Calculated properties

InGaZnO4 (amorphous, low density, 4.75 g/cm³), O atom (of a hydroxyl; neighbours Zn at 2.21 Å (which has 4 O), In at 2.26 Å (6 O), In at 2.43 Å (6 O); H at 0.973 Å; 0.97 Å from the defect) at interstitial H (charge +1; as a hydroxyl; nearest metals Zn at 2.6 Å, In at 2.6 Å, In at 2.7 Å, Ga at 3.3 Å and Ga at 3.6 Å), broadened by 1 eV, energy scale aligned to the experimental peak of ZnO by LAK with a full core hole on r²SCAN geometries (remark: such values missed their lab check; a learned potential made the glass; includes a lasting rearrangement of the glass) -> O K-edge XANES onset energy at σ = 0.25 Mb 533.17 eV, centre of gravity of the oxygen K-edge X-ray absorption spectrum over 528–548 eV 538.58 eV, oxygen K-edge absorption peak energy (1st of 2 peaks) 535.3 eV, position of the 2nd of 2 oxygen K-edge absorption peaks 538.0 eV